Calculated properties

According to PET-OMat-S (machine-learned potential), ordered Hf₀.₅Ti₀.₅SiO₄ [#1] (remark: doubtful) has an energy of mixing ΔE_mix (reference states: TiSiO₄ and HfSiO₄, both in space group C2) of -2.542 meV/atom.